PBE+D3(BJ) run on trigonal Mo4Se7Te (space group P3m1), neutral Te antisite on the Mo site (site 4 of 4), 48-atom cell finished: calculated gap between the highest occupied and lowest unoccupied levels = 0.000 eV
PBE+D3(BJ) run on Mo2S3Se (space group P3m1), P substituting for S (site 1 of 3), 16.7% P finished: a = 3.186 Å, lattice constant c = 12.00 Å, ⟨d_NN⟩ (dopant site, 3-fold coordination) = 2.425 Å, relative change in mean atomic volume = -1.436 %
DFT (PBEsol) run on LuScSi2O7 (space group C2), neutral Si vacancy, 33-atom cell finished: total magnetization of the cell = 4 μ_B, maximum local spin moment = 0.895 μ_B
DFT (PBEsol) run on inverse Heusler Mn2CoGe, Mo substituting for Mn (next to 4 Co and 4 Mn), 1 in 16 (remark: doubtful) finished: near-Fermi-level density of states (DOS, window half-width ≈ 0.4 eV) = 0.728 states/eV per atom, DOS spin polarization near E_F = 57.18 %, total magnetization of the cell = 23 μ_B, maximum local spin moment = 2.658 μ_B
DFT (PBEsol) run on FeB-type YNi, (001) surface plane, 5.5 Å film finished: near-Fermi-level density of states (DOS, window half-width ≈ 0.2 eV) = 0.584 states/eV per atom
PET-OMat-S (machine-learned potential) run on trigonal Co2NiSi6 (space group P-3m1), neutral Si vacancy (next to 4 Co), 36-atom cell, from the pure elements finished: ΔE_f = 2.15 eV
hybrid DFT (HSE06) run on NiAs-type CrTe (space group P63/mmc) finished: magnetic moment per atom = 2.00 μB per atom [lab value: saturation moment per atom 1.2 μB (hexagonal pyrrhotite structure, 0 K)]
DFT (PBEsol) run on orthorhombic InGaSe2 (space group Pmn21) finished: formation enthalpy = -0.47 eV atom⁻¹